Calculated properties

According to r2SCAN meta-GGA, Al<sub>2</sub>Pt<sub>2</sub>MgCa (space group No. 164) has a states at Fermi level with spin-orbit coupling of 0.40 per eV per atom and a cohesive energy with spin-orbit coupling of 4.47 eV/atom.